Computed values

Within PET-OMat-S (machine-learned potential), a neutral Ni-on-Al antisite (next to 10 Al and 2 Ni) in Ni-Al compound NiAl5 in P2/m (Al-rich environment, 36 atoms per supercell) is found to have a defect formation enthalpy ΔHf of -0.14 eV.